MS2 run on InF3 (R-3c), -3% biaxial strain in the (0001) plane finished: theoretical bandgap = 4.61 eV [experiment: unstrained InF3 (R-3c): band gap = 8.2 eV]
HSEsol run on TiMoTaC3 (P3m1), -3% uniaxial strain along [0001] finished: theoretical bandgap = 0.00 eV
HSEsol run on Mg2HfIn (P4/mmm) finished: theoretical bandgap = 0.00 eV
HSE12 run on Zr3CP (Cmcm) finished: theoretical bandgap = 0.00 eV
HSE06+D3(BJ) run on TaZr2S5Te (Cm), -0.5% isotropic strain within the (001) plane finished: theoretical bandgap = 0.00 eV
r²SCAN run on Al4In3P4As3 (R3m), at 1.5 GPa finished: theoretical bandgap = 0.95 eV
DFT-LDA run on ScBi2Se4 (R-3m) finished: theoretical bandgap = 0.00 eV
HSE06+D3 run on LuYCl2Br4 (C2), +0.75% isotropic strain within the (001) plane finished: theoretical bandgap = 5.45 eV
HSE run on ZnSnHgSe3 (P3m1) finished: theoretical bandgap = 0.00 eV
HLE17 run on Sn2SrSe3 (Immm), under uniaxial strain of +1.2% in the [010] direction finished: theoretical bandgap = 1.31 eV
HSE12s run on Cu3Co2 (R-3m) finished: theoretical bandgap = 0.00 eV
r2SCAN+rVV10 run on HfScSrBaO6 (F-43m) finished: theoretical bandgap = 0.00 eV
HSE06+D3 run on C18H16N2O4 (P-1), -2% biaxial strain in the (100) plane finished: theoretical bandgap = 3.54 eV
GGA-PBEsol run on Ga2Sn7O6 (C2/m) finished: theoretical bandgap = 0.00 eV
TASK run on ReCs3O4 (Imm2) finished: theoretical bandgap = 2.39 eV
HSE run on PdLi2Sr (Cmcm), same cell size and shape as SrMg2Pd finished: theoretical bandgap = 0.00 eV